Calculated properties

Within DFT-LDA, LiGaSi (P63/mmc, No. 194) (remark: doubtful: it includes the strain energy of another functional's geometry) is found to have an E_f of -0.1 eV atom⁻¹.
Within HSE06 hybrid DFT, Nb5Zn (P-62m, No. 189) is found to have an E_f of 0.2 eV atom⁻¹.